Relaxed structures from a DFT study of Zn on Si's site near the interface of amorphous SiO2 on amorphous InGaZnO4

They can include metastable forms and reference structures, such as a clean host or a free molecule. Learned potentials proposed many of the starting structures, and made any amorphous part.

A periodic cell (Ga20In20O150Si34Zn21, charge -2), relaxed in HSE06:
245
Lattice="11 0 0 0 11 0 0 0 26.3236" pbc="T T T"
O 6.636 4.401 0.154
Si 9.261 10.033 0.192
Zn 10.355 2.102 0.324
O 7.593 9.743 0.258
O 6.455 1.72 0.381
O 4.739 9.935 0.401
O 1.516 7.441 0.459
O 4.415 3.531 0.626
Zn 0.33 5.806 0.573
O 9.496 0.492 0.703
Ga 6.291 0.002 0.757
In 5.121 5.67 0.837
O 2.052 10.244 0.916
O 1.439 2.425 1.058
O 9.418 6.021 1.139
O 6.453 7.321 1.11
O 9.977 8.941 1.171
In 8.416 7.622 1.822
O 9.544 3.062 1.93
Zn 2.852 3.736 1.892
Ga 1.005 8.723 1.881
O 1.152 4.845 2.223
In 1.966 0.905 2.263
Zn 4.636 9.36 2.614
O 6.134 10.798 2.558
O 4.371 5.368 2.728
Zn 8.072 2.283 2.8
Ga 10.963 3.564 2.908
O 2.754 8.422 2.872
O 0.107 7.531 3.116
O 6.27 2.821 3.223
O 0.772 10.287 3.187
O 3.323 2.504 3.382
O 3.562 10.89 3.373
O 8.163 8.538 3.656
O 0.771 2.139 3.791
Ga 5.649 4.463 3.773
Zn 3.753 6.967 3.763
O 7.079 5.612 3.932
Zn 0.897 5.954 3.893
Zn 7.498 10.326 3.884
In 5.111 1.236 3.954
O 8.638 0.905 4.133
Ga 2.288 9.8 4.196
O 5.197 8.243 4.256
O 10.435 4.526 4.495
In 10.669 0.593 4.704
In 9.981 8.13 4.722
Zn 6.872 7.373 4.87
Ga 2.461 2.161 5.026
O 2.492 6.127 4.979
In 8.492 4.891 5.302
O 6.261 10.963 5.314
O 1.789 0.449 5.46
O 4.833 4.558 5.454
O 2.7 8.959 5.746
O 10.463 9.811 5.715
O 4.195 1.833 5.8
O 7.32 3.248 5.818
O 8.655 6.91 5.822
Zn 5.111 9.331 5.937
O 0.231 7.027 6.106
In 7.906 1.279 6.292
O 10.089 1.847 6.337
O 1.911 3.504 6.276
Zn 10.908 3.626 6.304
Ga 3.205 4.921 6.284
Ga 1.95 7.468 6.511
Ga 5.72 3.607 6.809
O 6.276 7.971 6.949
O 9.474 4.776 7.299
In 2.051 10.451 7.29
Ga 4.492 0.994 7.44
O 3.008 6.314 7.484
Ga 10.013 6.632 7.466
O 8.197 10.576 7.485
Zn 10.059 9.841 7.593
O 4.328 10.167 7.556
O 6.08 1.849 7.655
O 6.569 4.979 7.824
O 4.02 3.862 7.886
Ga 7.559 8.897 7.864
O 2.817 1.222 8.227
O 9.232 8.139 8.247
O 1.637 8.611 8.211
Zn 10.336 1.645 8.34
Ga 2.404 2.985 8.408
Zn 5.749 6.696 8.44
O 8.472 2.232 8.494
O 0.34 10.982 8.452
Ga 8.008 4.041 8.581
O 0.576 3.236 8.739
O 0.362 6.182 8.788
Ga 6.785 1.487 9.423
In 2.312 6.952 9.405
O 4.371 7.667 9.523
Ga 10.807 4.678 9.632
O 6.868 9.121 9.575
In 4.768 9.65 9.691
Zn 4.835 4.089 9.789
O 5.073 0.686 9.858
O 6.623 3.312 9.961
O 8.974 4.863 9.955
Zn 0.952 9.636 9.978
O 3.121 3.029 10.23
O 6.343 6.205 10.484
O 3.54 5.567 10.582
In 8.366 9.707 10.849
O 2.852 10.122 10.767
O 7.711 0.74 10.86
O 10.333 10.332 10.853
In 3.222 1.125 10.98
O 1.414 7.982 11.102
Ga 7.974 5.844 11.222
O 0.568 4.965 11.309
Ga 4.808 6.75 11.337
O 9.819 2.5 11.447
Zn 2.402 4.28 11.514
O 9.034 7.264 11.674
Ga 10.633 0.886 11.831
In 7.785 2.702 11.769
O 1.332 1.564 11.997
O 4.756 8.483 12.104
In 0.154 6.894 12.335
O 5.79 2.518 12.404
Zn 10.627 3.825 12.611
O 7.644 4.65 12.591
In 2.708 8.925 12.715
O 7.577 9.479 12.76
O 3.663 1.15 13.074
O 4.599 5.711 13.097
O 9.968 0.038 13.4
O 2.219 6.861 13.394
O 2.488 4.173 13.457
Zn 8.53 7.919 13.504
Ga 5.777 9.212 13.536
Zn 7.946 0.231 13.604
Si 5.167 1.55 13.57
O 10.274 5.482 13.645
O 5.975 0.14 13.699
O 10.423 8.373 13.693
O 1.392 10.109 13.796
In 6.002 4.226 13.893
Si 3.146 5.626 13.901
In 1.957 2.053 13.992
O 8.276 2.1 13.987
Si 10.848 9.862 14.146
O 10.91 2.682 14.157
O 6.72 7.814 14.438
O 4.122 9.256 14.54
O 5.154 2.551 14.81
Si 9.508 2.533 14.963
Si 9.789 5.439 15.181
O 8.692 6.627 15.424
O 9.13 4.009 15.533
O 6.375 5.338 15.514
O 3.428 5.655 15.495
Si 7.051 6.749 15.633
O 10.319 9.996 15.69
O 2.134 1.998 15.971
O 0.071 5.686 16.115
Si 4.095 9.718 16.102
O 9.746 1.523 16.198
O 5.392 10.646 16.345
O 2.775 10.519 16.544
O 7.894 10.794 16.574
Si 9.502 10.995 16.657
Si 3.601 5.155 17.028
O 4.384 3.768 17.085
O 6.701 7.398 17.07
O 4.273 8.469 17.094
Si 2.497 1.009 17.155
Si 6.512 0.233 17.323
O 6.317 1.833 17.471
O 2.103 5.024 17.65
Si 0.568 5.523 17.628
Si 5.305 7.519 17.884
O 3.796 1.451 18.032
Si 4.955 2.575 17.983
O 4.485 6.139 17.97
O 1.302 0.929 18.236
O 9.986 10.722 18.162
O 0.465 6.995 18.296
O 10.584 4.522 18.434
O 6.448 10.593 18.81
Si 10.939 0.701 19.03
O 10.079 2.051 19.208
O 5.754 8.119 19.326
O 5.311 3.166 19.45
O 2.482 8.128 19.574
Si 10.31 3.557 19.704
Si 1.048 7.394 19.735
Si 5.801 9.637 19.935
O 4.243 9.982 20.239
O 3.088 4.141 20.423
O 0.241 0.056 20.465
O 0.065 8.425 20.494
O 0.621 3.526 20.633
O 9.022 4.034 20.566
O 1.235 6.057 20.603
Si 4.657 3.929 20.703
Si 3.239 8.858 20.812
O 5.288 5.412 20.917
Si 1.708 4.6 21.104
Si 0.528 9.739 21.336
O 6.568 9.784 21.336
O 4.004 7.717 21.656
O 2.102 9.596 21.688
O 4.854 3.041 22.032
Si 4.945 6.48 22.091
Si 8.692 4.022 22.156
O 7.418 3.096 22.495
O 6.343 7.104 22.567
O 1.84 4.655 22.691
O 8.4 5.522 22.672
O 10.729 9.836 22.704
O 5.997 0.883 22.871
O 10.031 3.566 22.917
Si 6.658 10.411 22.851
Si 6.007 2.481 23.015
O 8.792 8.088 23.009
O 8.249 10.644 23.097
O 4.215 5.668 23.28
Si 7.773 6.87 23.26
Si 9.358 9.539 23.464
Si 2.735 5.275 23.892
O 6.024 9.49 23.992
O 2.108 6.724 24.328
O 5.648 2.935 24.521
Si 10.368 3.559 24.508
O 0.38 2.385 24.9
O 7.507 6.734 24.863
O 9.706 9.607 25.023
O 2.753 4.288 25.11
O 2.85 9.128 25.094
O 10.662 5.043 25.164
O 8.971 3.185 25.288
O 3.312 0.846 25.527
Zn 2.258 2.46 25.474
Si 2.623 7.596 25.573
In 6.05 8.302 25.626
In 8.504 5.094 25.914
O 4.156 7.105 25.993
Si 5.742 3.042 26.141
Si 3.205 10.379 26.077

A periodic cell (Ga40In40O300Si69Zn41), relaxed in HSE06:
490
Lattice="11 11 0 -11 11 0 0 0 26.3236" pbc="T T T"
Si -1.563 9.985 0.053
O -4.454 15.357 0.072
O -3.234 9.834 0.242
O 7.547 9.869 0.209
Si 9.232 10.009 0.192
O -1.033 11.451 0.209
O 1.474 2.639 0.32
O -3.92 12.695 0.334
In 4.944 5.669 0.49
O 1.483 7.633 0.468
O 6.726 12.88 0.468
Zn -1.912 13.044 0.478
O -6.362 13.587 0.469
O 1.441 18.542 0.509
O 9.633 11.46 0.645
O 4.644 14.708 0.616
Zn 0.262 16.866 0.618
Zn 0.421 5.917 0.669
Ga -4.569 11.05 0.726
Ga 6.252 11.139 0.719
Zn 8.797 13.109 0.734
O -8.354 10.745 0.813
O 2.106 13.64 0.8
In -5.686 5.77 0.907
O 6.432 7.245 0.944
O 2.316 10.629 0.897
O -1.505 6.129 1.042
O -4.398 7.397 1.055
O -1.665 16.988 1.089
O -0.947 9.029 1.225
O -1.161 19.892 1.224
In -2.488 7.676 1.845
In -2.721 18.509 1.871
Ga 0.861 8.715 1.992
In -9.215 12.183 2.032
Ga 0.755 19.627 1.98
Zn -6.914 9.793 2.055
O -1.898 14.15 2.074
Zn 2.927 14.967 2.057
O -2.108 3.307 2.244
O 0.977 15.8 2.209
O 0.846 4.834 2.285
In 1.917 12.095 2.256
O -5.089 10.774 2.439
O 4.338 5.379 2.486
O 5.953 10.741 2.47
O 4.256 16.449 2.693
O -8.331 8.547 2.772
Zn 4.506 9.412 2.769
Ga -0.469 3.665 2.899
Zn 2.638 4.417 2.891
O 2.648 8.485 2.885
Ga -0.337 14.629 2.86
O -10.293 10.297 2.956
O 0.711 10.3 3.134
O 0.284 2.023 3.209
O -0.068 7.525 3.18
O -4.999 13.83 3.155
O 5.893 13.848 3.219
O -0.042 18.441 3.172
Zn -3.145 13.404 3.292
O -7.623 11.099 3.373
O 0.416 13.038 3.354
O -8.083 13.617 3.4
O 3.465 10.957 3.476
Zn 7.749 13.528 3.535
O 3.077 13.577 3.495
O 8.032 8.517 3.647
Zn 3.621 7.013 3.747
O -2.908 8.554 3.657
Ga -5.405 15.544 3.656
Zn -3.764 10.249 3.835
Zn 7.335 10.292 3.843
Ga 5.467 15.532 3.811
Zn 3.681 18.153 3.758
O -3.969 16.654 3.87
O -4.042 5.59 3.985
In -5.985 12.204 3.965
Zn 0.794 16.883 3.962
Zn 0.566 5.968 4.139
Ga -8.841 9.929 4.1
In 4.996 12.213 4.076
Ga 2.155 9.889 4.217
O -2.5 11.79 4.165
O 8.453 11.841 4.218
O 5.058 8.198 4.308
O -5.869 8.2 4.43
O -0.685 15.511 4.505
In -0.465 0.626 4.571
O -0.755 4.492 4.584
O 2.455 5.707 4.556
In -0.426 11.632 4.643
In -1.152 8.238 4.789
In -1.157 19.125 4.76
Zn -4.224 7.365 4.913
Zn 6.762 7.383 4.912
O 2.421 17.196 4.932
Ga -8.528 13.15 5.144
Ga 2.513 13.224 5.219
O 6.117 10.874 5.294
O -4.847 10.963 5.293
O -9.412 11.557 5.363
O 1.671 11.591 5.449
O -6.226 15.583 5.352
In -2.618 15.933 5.355
In -2.693 4.923 5.452
O 4.706 15.561 5.482
O 7.224 14.128 5.609
O -3.734 14.187 5.592
O -0.622 20.852 5.628
O 2.55 9.013 5.744
O -8.529 9.058 5.657
O -0.455 9.853 5.748
O -6.827 12.854 5.822
O -2.48 17.936 5.846
O -2.41 6.951 5.854
O 0.199 6.982 6.042
Zn -5.953 9.31 5.989
Zn 5.001 9.322 6.013
O 4.204 12.882 5.962
O 0.132 18.019 6.104
Ga 3.129 4.951 6.196
O -0.968 1.83 6.287
O 1.821 3.522 6.267
In -3.156 12.244 6.297
O -0.97 12.858 6.297
Zn -0.178 14.645 6.339
O 1.824 14.596 6.28
Ga 3.112 16.018 6.286
Zn -0.189 3.61 6.378
In 7.878 12.232 6.365
Ga 1.843 18.542 6.488
Ga 1.757 7.664 6.682
Ga -5.351 14.582 6.685
Ga 5.58 14.507 6.767
O 6.2 7.98 6.984
O -4.753 7.956 7.051
In -9.048 10.489 7.223
O -1.589 4.787 7.31
O 2.898 6.393 7.297
In 1.955 10.552 7.298
O -1.585 15.791 7.288
O 2.944 17.409 7.447
Ga -1.036 6.621 7.469
O -6.787 10.158 7.528
O -2.861 10.542 7.463
O 8.131 10.537 7.508
Ga -1.014 17.625 7.521
Zn -0.999 20.833 7.534
Zn -1 9.885 7.617
O 4.177 10.155 7.596
Ga -6.538 11.984 7.567
O 6.089 12.83 7.637
O -4.941 12.888 7.564
O -4.423 4.898 7.662
Ga 4.467 11.969 7.707
O -4.439 15.951 7.668
O -7.048 14.931 7.817
Ga -3.467 8.871 7.947
Ga 7.5 8.867 7.923
O 3.96 14.916 7.93
O -8.295 12.269 8.104
O -1.76 8.145 8.244
O 2.712 12.289 8.237
O -1.806 19.139 8.248
O 1.561 19.634 8.176
Zn -0.693 1.636 8.338
O 1.547 8.665 8.262
Zn -0.71 12.68 8.341
Ga 2.34 3.03 8.357
Zn -5.28 6.626 8.424
Zn 5.716 6.64 8.415
O -10.732 10.972 8.416
O -2.578 13.252 8.436
O 0.273 11.018 8.481
O 8.451 13.233 8.46
Ga 2.36 14.054 8.485
Ga -3.073 4.025 8.628
Ga -3.063 15.058 8.586
O 0.506 3.257 8.703
O 0.361 6.163 8.739
O 0.522 14.264 8.751
O 0.337 17.176 8.797
In 2.279 6.934 9.413
Ga -4.25 12.536 9.364
Ga 6.781 12.491 9.417
In 2.281 17.989 9.394
O 4.311 7.622 9.464
O -6.65 7.653 9.507
Ga -0.24 4.69 9.64
O 6.825 9.122 9.633
O -4.152 9.158 9.646
O -6.008 11.732 9.634
In -6.265 9.639 9.679
O 5.001 11.7 9.706
Ga -0.24 15.693 9.671
In 4.724 9.6 9.758
Zn -6.232 15.072 9.759
Zn 4.8 15.092 9.85
O -2.066 4.893 9.928
O -4.432 14.347 9.908
O 6.594 14.313 9.944
O -2.075 15.894 9.927
Zn 0.884 9.648 10.05
Zn 0.896 20.647 9.967
O -7.935 14.018 10.17
O 3.095 14.033 10.275
O -4.69 6.148 10.442
O -4.686 17.195 10.432
O 3.493 5.539 10.558
O 3.486 16.578 10.573
O -8.151 10.137 10.72
O 2.827 10.124 10.766
O 7.65 11.73 10.836
O -3.385 11.789 10.804
In 8.342 9.72 10.911
In -2.694 9.811 10.936
O -0.716 10.385 10.892
O 10.303 10.37 10.863
In -7.86 12.136 10.973
In 3.131 12.128 11.012
O 1.383 7.973 11.098
O 1.39 19.011 11.091
Ga -3.061 5.821 11.24
Ga -3.059 16.86 11.221
O 0.52 4.97 11.307
Ga 4.783 6.711 11.322
Ga -6.215 6.751 11.312
O 0.522 15.983 11.332
O -1.224 2.508 11.468
Zn 2.345 4.248 11.5
O -1.234 13.518 11.46
Zn 2.356 15.307 11.536
O -1.982 7.205 11.732
O -1.991 18.273 11.685
In 7.753 13.633 11.838
In -3.262 13.676 11.797
Ga -0.4 0.902 11.881
Ga -0.406 11.924 11.902
O 1.296 1.605 11.996
O 4.755 8.487 12.023
O 1.289 12.607 12.018
O -6.236 8.502 12.061
In 0.139 6.891 12.38
O -5.267 13.518 12.353
O 5.733 13.505 12.357
In 0.152 17.92 12.359
Zn -0.422 3.847 12.644
O -3.366 4.608 12.593
Zn -0.441 14.858 12.635
O -3.386 15.644 12.568
In -8.281 8.931 12.71
In 2.702 8.906 12.731
O -3.399 9.517 12.85
O 7.598 9.491 12.831
O -7.374 12.137 13.038
O 4.583 5.705 13.063
O 3.618 12.141 13.073
O 4.6 16.712 13.057
O 2.477 4.16 13.432
O 2.217 6.853 13.387
O 9.954 11.037 13.445
O 2.229 17.873 13.373
Zn -2.467 7.909 13.533
Ga -5.221 9.202 13.524
Ga 5.775 9.191 13.497
O -1.062 11.058 13.458
Si -5.872 12.546 13.529
Si 5.132 12.538 13.537
O 2.483 15.187 13.464
Zn -2.459 18.904 13.537
O 5.943 11.131 13.648
O -0.577 8.393 13.71
O -9.596 10.142 13.748
O 1.385 10.133 13.741
O -5.052 11.148 13.668
O -0.71 16.514 13.684
O -0.565 19.391 13.724
O -0.62 5.482 13.761
Zn 7.926 11.177 13.846
Si 3.136 5.607 13.886
Zn -3.082 11.223 13.88
In -5.02 15.218 13.888
In 5.98 15.221 13.893
Si 3.156 16.638 13.884
In 1.939 2.053 14.011
O -2.748 13.135 14.043
In 1.94 13.09 14.02
O 8.253 13.076 14.035
O -0.114 2.673 14.158
Si -0.14 9.88 14.157
O -0.113 13.701 14.152
Si -0.12 20.88 14.166
O 6.666 7.745 14.366
O -4.306 7.762 14.393
O -6.88 9.231 14.511
O 4.111 9.211 14.483
O -5.888 13.545 14.769
O 5.131 13.538 14.776
Si -1.503 2.542 14.99
Si -1.494 13.574 14.998
Si -1.194 16.488 15.223
Si -1.197 5.437 15.27
O -2.304 6.635 15.418
O -2.324 17.662 15.402
O -1.9 4.013 15.543
O -4.609 5.308 15.512
O 3.434 5.605 15.475
O -4.606 16.299 15.508
O 3.476 16.656 15.465
Si -3.952 6.729 15.609
O -1.835 15.052 15.582
Si -3.972 17.731 15.594
O -0.58 10.027 15.725
O -0.548 21.045 15.738
Si 4.099 9.686 16.047
O -8.868 12.998 15.988
O 2.09 13.004 15.998
Si -6.896 9.692 16.076
O -1.222 1.569 16.245
O -1.224 12.559 16.223
O 0.058 16.789 16.18
O -0.019 5.625 16.343
O -5.568 10.587 16.29
O 5.445 10.558 16.251
O -3.061 10.804 16.412
O 7.962 10.79 16.393
O -8.194 10.523 16.512
O 2.803 10.528 16.464
Si -1.451 11.02 16.647
Si 9.567 11.027 16.661
Si 3.631 5.098 17.007
O -4.307 7.401 17.027
O 6.671 7.411 17.008
O 4.443 14.74 17.044
Si 3.643 16.116 16.985
O -6.74 8.448 17.075
O 4.234 8.447 17.056
Si 2.505 11.984 17.141
O -6.537 14.74 17.061
Si -4.436 11.188 17.242
Si 6.574 11.188 17.189
Si -8.484 11.995 17.158
O 6.351 12.78 17.341
O -4.651 12.778 17.423
O 2.153 4.893 17.647
O 2.142 15.935 17.578
Si 0.65 16.545 17.65
Si 0.624 5.385 17.79
Si -5.7 7.493 17.849
Si 5.284 7.506 17.837
O 4.482 6.118 17.941
Si 5.01 13.521 17.906
O 4.493 17.109 17.941
O -7.178 12.441 18.029
O 3.832 12.419 17.98
Si -5.992 13.539 17.961
O -1.064 10.758 18.178
O 9.93 10.789 18.203
O 1.335 11.828 18.247
O -9.679 11.867 18.239
O 0.699 18 18.364
O 0.597 6.817 18.532
O -0.335 15.564 18.48
O -0.245 4.362 18.702
O -4.423 10.507 18.706
O 6.583 10.542 18.666
Si -0.04 11.671 19.048
Si 0.015 0.587 19.114
O -0.827 13.067 19.238
O -5.218 8.065 19.289
O 5.772 8.114 19.264
O -5.588 14.139 19.417
O 5.426 14.077 19.375
O -0.712 1.947 19.582
O 2.627 8.089 19.62
O 2.735 19.172 19.643
Si -0.586 14.573 19.725
Si 5.904 9.647 19.816
Si 1.38 18.298 19.785
Si 1.245 7.294 19.909
Si -5.016 9.571 19.875
Si -0.461 3.463 20.024
O 4.362 10.059 20.13
O -6.507 9.996 20.367
O -10.621 10.743 20.421
O 1.788 16.89 20.435
O 3.223 3.991 20.547
O 0.23 10.986 20.475
O 0.245 8.338 20.622
O 3.206 14.627 20.633
O -1.829 15.084 20.637
O 0.699 14.523 20.683
Si 4.805 14.759 20.683
Si -6.184 14.893 20.701
O 0.384 19.135 20.747
Si 3.393 8.939 20.768
O 5.123 16.344 20.81
O 5.31 5.431 20.866
O 1.546 6.044 20.894
Si -7.52 8.866 20.911
O 0.812 3.528 21.006
O -1.703 3.959 20.961
Si 1.916 15.446 21.113
O -4.097 9.642 21.19
O 6.712 9.822 21.188
Si 1.973 4.56 21.369
Si 0.663 9.72 21.362
Si 0.75 20.565 21.439
O 4.239 7.866 21.633
O 2.261 9.693 21.64
O -6.762 7.71 21.767
O -8.67 9.568 21.798
Si 5.182 6.606 21.968
O 5.336 14.031 22.008
O -5.836 14.055 22.033
Si -5.927 6.366 22.056
O 6.691 7.096 22.203
Si -2.112 14.924 22.219
O -4.381 6.705 22.358
O -3.27 13.841 22.454
Si -1.949 3.815 22.551
Si -4.145 10.245 22.71
Si 6.825 10.305 22.739
O -4.818 11.714 22.688
O 1.948 15.724 22.698
O -2.005 7.908 22.812
O -0.085 9.768 22.773
O -0.057 20.745 22.804
O 6.176 11.771 22.949
Si -4.72 13.298 22.911
O 7.807 13.852 22.851
O -2.536 16.33 22.905
O 2.317 4.614 22.96
O 8.419 10.482 23.004
O -0.762 14.516 23.001
O -1.926 18.923 23.012
O -2.587 10.466 23.132
Si 6.287 13.359 23.1
O -2.297 5.289 23.211
Si -3.047 6.757 23.226
Si -3.081 17.823 23.184
O -0.614 3.303 23.326
O 4.57 5.981 23.342
O 4.382 16.61 23.341
Si -1.48 9.335 23.415
Si -1.472 20.415 23.468
O -4.849 9.249 23.744
O 6.169 9.277 23.767
Si 2.909 16.172 23.9
Si 3.159 5.519 24.014
O 2.273 6.835 24.392
O -4.999 13.67 24.458
O 5.785 13.822 24.57
Si -0.465 14.626 24.586
O 2.296 17.48 24.64
O -3.402 6.891 24.808
O -7.639 11.824 24.768
O -3.539 17.771 24.754
Si -0.309 3.469 24.918
O 0.708 13.567 24.916
O 2.952 14.89 24.895
O -1.24 9.199 24.999
O 2.682 9.392 25.036
O -8.169 9.123 25.124
O 2.976 12.151 25.139
O -1.29 20.506 25.06
O -0.245 16.11 25.198
O 0.015 4.989 25.33
O -1.907 14.259 25.303
O 0.786 2.304 25.392
O 3.536 4.687 25.364
Zn -7.806 13.594 25.508
Si 2.219 13.561 25.508
O -1.781 3.247 25.584
Si 2.599 7.869 25.593
In -4.814 8.385 25.569
In 6.089 8.42 25.565
In -2.325 5.286 25.733
Si -7.608 10.562 25.692
Si 2.679 18.623 25.723
In -2.578 16.194 25.79
Si 3.183 10.701 25.872
O 4.128 7.494 26.09
Si -4.974 13.822 26.069
Si 5.945 14.187 26.136
O -6.796 7.247 26.224
O 4.795 10.428 26.172
O -4.165 4.551 26.315
O -6.028 10.133 26.275
